{"compound": "Mo at the Σ5 (210)[001] symmetric tilt grain boundary in bcc W", "system": "one solute atom per 0.90 nm²", "method": "RPBE", "remark": "the same calculation in r2SCAN missed its lab check", "segregation energy at the most stable site, relative to a substitutional site in bulk W (negative = favorable segregation) [eV]": -0.20}